Computed values

low-density a-InGaZnO4 model with ρ = 5.53 g·cm⁻³, O atom (bonded to 2 In, 1 Ga and 1 Zn; 3.34 Å from the defect) at interstitial H (charge -1; as a hydroxyl; nearest metals In at 2.6 Å, Ga at 2.6 Å, Ga at 3.1 Å, In at 3.3 Å and Ga at 3.4 Å) by LAK on r2SCAN geometries (remark: such values missed their lab check; a learned potential made the glass; metals trap two of the electrons, and in HSE06 such forms are almost never as stable as charge +1; the sign means little, as η is near 1) -> ¹⁷O QCC (C_Q) -2.53 MHz